Calculated properties

When Bi substituting for Hf in Co2HfSi2 (space group I4/mmm) (1 in 5) is calculated with HSE06, the N(E) within ~0.4 eV of E_F is 0.297 states/eV per atom.
When a Ru dopant on a Zr site (RuZr) in orthorhombic calcium zirconate (1 in 8) is calculated with PBEsol, the M_tot per cell is 2 Bohr magnetons and the highest spin moment of any atom is 1.167 Bohr magnetons.
We ran HSE06 on the (001) surface of MnAu5Cu6 (space group Immm) (17.8 Å film) and found that its computed VBM–CBM gap is 0.0 eV.
When a freestanding sheet of AgP2S6V (space group P2/c) (1 layer) is calculated with rVV10 (remark: not the ground state; doubtful: the gap is so narrow that the bands may be crossed or inverted), the computed VBM–CBM gap is 0.1 eV.
When a Mg dopant on a Ti site (MgTi) in Fe2TiZr (space group P4/mmm) (1 in 8) is calculated with r2SCAN+SOC, the N(E) within ~0.4 eV of E_F is 0.301 states/eV per atom.
We ran HSE06 on the (100) face of GeMgSr (space group Pnma) (7.8 Å film) and found that its computed VBM–CBM gap is 0.2 eV.
When a Sb dopant on an As site (SbAs) in As2NRu2Sr2 (space group C2/m) (1 in 8) is calculated with rev-vdW-DF2, the N(E) within ~0.4 eV of E_F is 0.507 states/eV per atom.
We ran TM on BiMg3Rh3 (space group R-3m) and found that its N(E) within ~0.4 eV of E_F is 0.437 states/eV per atom.